Computed values

formula; space group; case; theory; result
InBiPCl; R3m; sheet, 3 layers; r2SCAN+D3(BJ); calculated VBM–CBM gap 0.00 eV
MnVO4; Cmcm; -; GGA-PBEsol; "density of electronic states g(E) within roughly 0.4 eV on either side of the Fermi level 0.432 states/eV per atom; spin polarization near E_F -58.05 %; largest local spin magnetic moment μ_spin 1.805 μ_B"